Q: What does PET-OMAD-S (machine-learned potential) give for tetragonal vanadium arsenide (VAs) (I4_1md) (remark: without LO-TO splitting)?
A: The highest phonon wavenumber at q = 0 (without LO–TO splitting) is 323 cm^-1.

Task: estimate the r2SCAN result for rhombohedral ZnSiN2 (R3m) (remark: without LO-TO splitting).
Answer: highest phonon wavenumber at q = 0 (without LO–TO splitting) 1025 cm^-1

Q: What does PET-MAD-S 1.6 (machine-learned potential) give for TaNb6Pd (I4/mmm) (remark: without LO-TO splitting)?
A: The highest phonon wavenumber at q = 0 (without LO–TO splitting) is 208 cm^-1.

Task: estimate the r2SCAN result for orthorhombic calcium platinum lead oxide (CaPtPb2O6) (Cmmm) (under uniaxial strain of +4.5% in the [100] direction) (remark: without LO-TO splitting).
Answer: highest phonon wavenumber at q = 0 (without LO–TO splitting) 606 cm^-1

Q: What does HSE06 give for hexagonal Ta-Al compound TaAl2 (P6_222) (pressure: 10 GPa) (remark: without LO-TO splitting)?
A: The highest phonon wavenumber at q = 0 (without LO–TO splitting) is 391 cm^-1.

Task: estimate the r2SCAN result for tetragonal francium zinc fluoride (Fr2ZnF4) (I4/mmm) (remark: without LO-TO splitting).
Answer: highest phonon wavenumber at q = 0 (without LO–TO splitting) 409 cm^-1

Task: estimate the LDA result for LaCdAsO (P4/nmm) (on the lattice of LaZnAsO) (remark: without LO-TO splitting).
Answer: highest phonon wavenumber at q = 0 (without LO–TO splitting) 458 cm^-1

Task: estimate the r2SCAN result for monoclinic lead mercury sulfide (PbHg2S3) (Cc) (with the lattice vectors of CdHg2S3) (remark: doubtful: a control may not isolate what it is meant to, or may not be quite as described; without LO-TO splitting).
Answer: highest phonon wavenumber at q = 0 (without LO–TO splitting) 359 cm^-1

Q: What does PBEsol give for tetragonal Nb-Ni compound NbNi2 (I4/mmm) (remark: without LO-TO splitting)?
A: The highest phonon wavenumber at q = 0 (without LO–TO splitting) is 244 cm^-1.

Task: estimate the r2SCAN result for monoclinic K2Al2Se3Te (C2) (with the lattice vectors of Ag2Al2Se3Te) (remark: without LO-TO splitting).
Answer: highest phonon wavenumber at q = 0 (without LO–TO splitting) 427 cm^-1

Task: estimate the LDA result for MgLu3O (Pm-3m) (remark: without LO-TO splitting).
Answer: highest phonon wavenumber at q = 0 (without LO–TO splitting) 405 cm^-1

Q: What does PBEsol give for orthorhombic yttrium aluminum nitride (Y2AlN3) (Immm) ((010) biaxial strain, ε = +1.6%) (remark: without LO-TO splitting)?
A: The highest phonon wavenumber at q = 0 (without LO–TO splitting) is 556 cm^-1.